DFT results

strontium cadmium oxide (Sr3CdO) [P4/mmm]; r2SCAN; share of the equilibrium shape on {001}: 8.9 %